HSE06+D3 gives HfRuI2Br4 [C2/m] (remark: doubtful) a calculated E_gap of 2.66 eV.